Calculated properties

- MgPbO2, 2D slab: DFT (LDA) (remark: doubtful) electron affinity 2.4 eV
- SnHfS2Se2, 2D slab: DFT-HSE06 electron affinity 6.1 eV